According to r²SCAN, hexagonal HfBeC (hafnium beryllium carbide) in P6₃/mmc, hexagonal has a volume of 10 Å³ per atom.